Computed values

Within GGA-PBE, HfWO5 (Pmn21) (-2.4% uniaxial strain along [100]) is found to have an energy relative to the unstrained cell of 6.487 meV/atom and a uniaxial stress, positive in tension of -5.764 GPa.
AlAsScV (#6) (sheared by +1.12% between the [100] and [010] axes) was studied in PET-OMat-S (machine-learned potential), where its energy relative to the unstrained cell equals 0.339 meV/atom and its shear stress equals 0.570 GPa.
Within CHGNet 0.3.0 (machine-learned potential), ordered Hf0.25Zr0.25Ti0.5GeSi (#21) ([010] axis strained uniaxially by -0.75%) is found to have an energy relative to the unstrained cell of 0.446 meV/atom and a uniaxial stress, positive in tension of -1.171 GPa.
Within MEAM (force field), FeCoNi (P3m1) (-1.5% uniaxial strain along [0001]) is found to have an energy relative to the unstrained cell of 2.145 meV/atom and a uniaxial stress, positive in tension of -4.016 GPa.
Within GGA-PBEsol, scandium tantalate (#36) ([010] axis strained uniaxially by +3%) is found to have an energy relative to the unstrained cell of 2.733 meV/atom and a uniaxial stress, positive in tension of 2.621 GPa.
Within GGA-PBE, ScGeSbTe4 (Cmme) (+1.6% biaxial strain in the (001) plane) is found to have an energy relative to the unstrained cell of 3.011 meV/atom and a mean in-plane stress, positive in tension of 1.060 GPa.
Within GGA-PBEsol, Ba2ZnN2 (I4/mmm) (-3% biaxial strain in the (100) plane, other dimensions held) is found to have an energy relative to the unstrained cell of 20.28 meV/atom and a mean in-plane stress, positive in tension of -5.096 GPa.
Within Vashishta (force field), silicon dioxide (#227) ([001] axis strained uniaxially by +1.2%) is found to have an energy relative to the unstrained cell of 0.367 meV/atom and a uniaxial stress, positive in tension of 0.564 GPa.
ordered GaTe0.375Se0.375S0.25 (#6) (sheared by +4.5% between the [100] and [010] axes) was studied in SevenNet-l3i5+D3(BJ) (machine-learned potential), where its energy relative to the unstrained cell equals 2.999 meV/atom and its shear stress equals 0.825 GPa.
Within MACE-MPA-0 (machine-learned potential), Sr2ZrRuO6 (I4/m) (+1.2% biaxial strain in the (001) plane) is found to have an energy relative to the unstrained cell of 3.080 meV/atom and a mean in-plane stress, positive in tension of 3.029 GPa.
AgBaGeLiSe4 (#82) ([001] axis strained uniaxially by +2%) was studied in GGA-PBEsol, where its energy relative to the unstrained cell equals 0.879 meV/atom and its uniaxial stress, positive in tension equals 0.544 GPa.
Within GFN1-xTB (tight binding), ordered Sn0.2Si0.3Ge0.5 (#119) ([110] axis strained uniaxially by -2.4%) is found to have an energy relative to the unstrained cell of 2.865 meV/atom and a uniaxial stress, positive in tension of -1.493 GPa.
Br2Cd3Cl2F2 (#69) ([010] axis strained uniaxially by -1%) was studied in GGA-PBEsol, where its energy relative to the unstrained cell equals 0.362 meV/atom and its uniaxial stress, positive in tension equals -0.428 GPa.
CoMnNi2 (#47) ([100] axis strained uniaxially by -2%) was studied in SevenNet-l3i5 (machine-learned potential), where its energy relative to the unstrained cell equals 3.351 meV/atom and its uniaxial stress, positive in tension equals -4.974 GPa.
ordered W0.25Mo0.75Te2 (#44) (-1.5% (010) biaxial strain) was studied in rev-vdW-DF2 (remark: doubtful), where its energy relative to the unstrained cell equals 5.682 meV/atom.
ordered MoS1.75Se0.25 (#8) ([010] axis strained uniaxially by +1%) was studied in GFN1-xTB (tight binding) (remark: doubtful: it relaxed to a cell whose proportions differ from the given one's by over 8%), where its energy relative to the unstrained cell equals 0.744 meV/atom and its uniaxial stress, positive in tension equals 1.290 GPa.
Within MACE-MPA-0 (machine-learned potential), CuMn6Pt5 (#47) (-0.8% (010) biaxial strain) is found to have an energy relative to the unstrained cell of 0.727 meV/atom and a mean in-plane stress, positive in tension of -0.995 GPa.
Ag5CuSn2 (#6) ([100] axis strained uniaxially by +1.5%) was studied in SevenNet-0 (machine-learned potential), where its energy relative to the unstrained cell equals 0.397 meV/atom and its uniaxial stress, positive in tension equals 0.441 GPa.
Pb2MgSSe2 (Immm) (+2% biaxial strain in the (010) plane) was studied in MACE-MPA-0 (machine-learned potential), where its energy relative to the unstrained cell equals 7.363 meV/atom and its mean in-plane stress, positive in tension equals 2.116 GPa.
Within GGA-PBEsol, CuPb2Zr (#129) (+3.6% equibiaxial strain in (001), other strain components zero) (remark: doubtful) is found to have an energy relative to the unstrained cell of 30.47 meV/atom.
BiSbTe2 (P3m1) (-3.6% biaxial strain in the (0001) plane, other dimensions held) was studied in PBE+D3, where its energy relative to the unstrained cell equals 30.07 meV/atom and its mean in-plane stress, positive in tension equals -4.298 GPa.
Within Stillinger-Weber (force field), ordered ZnS0.6Se0.4 (#8) (uniaxial ε_[001] = +3%, ε_⊥ = 0) is found to have an energy relative to the unstrained cell of 7.815 meV/atom and a uniaxial stress, positive in tension of 3.890 GPa.
Co3Ni2Si10 (Immm) (+2% biaxial strain in the (001) plane) was studied in GFN1-xTB (tight binding), where its energy relative to the unstrained cell equals 5.951 meV/atom and its mean in-plane stress, positive in tension equals 3.049 GPa.
Within GGA-PBE, hafnium orthosilicate (#166) (+0.75% (0001) biaxial strain) is found to have an energy relative to the unstrained cell of 1.051 meV/atom and a mean in-plane stress, positive in tension of 1.062 GPa.
Within MACE-MPA-0 (machine-learned potential), Cr2Hf2N5Nb (#160) (-3% (0001) biaxial strain) is found to have an energy relative to the unstrained cell of 24.12 meV/atom and a mean in-plane stress, positive in tension of -12.63 GPa.
Within GGA-PBEsol, AsBaFZn (#129) ([100] axis strained uniaxially by -0.8%) is found to have an energy relative to the unstrained cell of 0.397 meV/atom and a uniaxial stress, positive in tension of -0.774 GPa.
Within revPBE, Mg2O3Zn (#71) (+2% (010) biaxial strain) is found to have an energy relative to the unstrained cell of 6.239 meV/atom and a mean in-plane stress, positive in tension of 4.819 GPa.
Al3C4Zr2 (#194) (sheared by +4.5% between the [0001] and [11-20] axes) was studied in PET-MAD-S 1.6 (machine-learned potential), where its energy relative to the unstrained cell equals 12.31 meV/atom and its shear stress equals 7.262 GPa.
Within Vashishta (force field), 4H-SiC (P63mc) (+0.8% uniaxial strain along [1-100]) is found to have an energy relative to the unstrained cell of 0.688 meV/atom and a uniaxial stress, positive in tension of 2.647 GPa.
Within PW91, tetragonal BTO (#99) (-0.5% (001) biaxial strain) is found to have an energy relative to the unstrained cell of 0.532 meV/atom and a mean in-plane stress, positive in tension of -1.171 GPa.
disilicon dinitride oxide (#36) (-1% (100) biaxial strain) was studied in MACE-MPA-0 (machine-learned potential), where its energy relative to the unstrained cell equals 2.081 meV/atom and its mean in-plane stress, positive in tension equals -2.707 GPa.
Within GGA-PBEsol, C2GaNb (#186) (-1.5% (11-20) biaxial strain) is found to have an energy relative to the unstrained cell of 4.368 meV/atom and a mean in-plane stress, positive in tension of -3.050 GPa.